First-principles data

Crystal & Case & Method & Remark & Result \\
\hline
SiH2F2 adsorbed on Si-terminated ZrSi2(021) (axes c < a < b) & - & detailed balance with unit sticking on optB88-vdW//rev-vdW-DF2 & the same calculation in rev-vdW-DF2 missed its lab check on binding energies & log10 k$_{des}$(200 °C) in s⁻¹ 12.6; log10 k$_{des}$(300 °C) in s⁻¹ 13.1; log10 k$_{des}$(400 °C) in s⁻¹ 13.4 \\
Al_5/ZrN(100) (clean surface) & lowest heaped or upright form & r2SCAN+rVV10 & - & smallest Al-Al separation within the cluster 2.67 Å; min. distance to a surface nitrogen atom 2.00 Å; overall charge state of the cluster from Bader charge analysis 0.70 e; net Hirshfeld spin moment of the cluster 0.0 μB; adhesion energy relative to the free cluster frozen in its supported geometry (positive = bound) 9.68 eV \\